{"formula": "diamond-cubic Ge", "sg": "Fd-3m", "case": "migration of the Ni interstitial, neutral charge state", "xc": "HSE06", "energy barrier for three-dimensional migration [eV]": 0.31}
{"formula": "diamond (C)", "case": "Be_C–Be_C pair", "xc": "HSE06", "E_bind (positive = bound) for EF at the VBM [eV]": 3.13, "E_bind (positive = bound) for EF at midgap [eV]": 1.50, "E_bind (positive = bound) for EF at the CBM [eV]": -3.81, "E_bind (positive = bound) for neutral defects [eV]": 3.12}
{"formula": "MnCsI3 (11-20) surface", "sg": "P63/mmc", "case": "terminated by a half layer of CsMnI, with 2 I beneath, from the bulk band edges", "xc": "r²SCAN+U+rVV10", "conduction band minimum below the vacuum level [eV]": 2.26}
{"formula": "PbxTi1−xO2 (x = 0.238)", "sg": "P42/mnm", "case": "random mixed crystal", "xc": "r2SCAN", "formation enthalpy [eV/atom]": -2.71}